Simulation summary

AlHfPd [F-43m, No. 216], silver replacing palladium, 25% Ag by DFT-PBE (remark: doubtful) => near-Fermi-level density of states (DOS, window half-width ≈ 0.4 eV) 0.941 states/eV per atom
CSSiZn, nanosheet by PBE+D3(BJ) => near-Fermi-level density of states (DOS, window half-width ≈ 0.4 eV) 0.211 states/eV per atom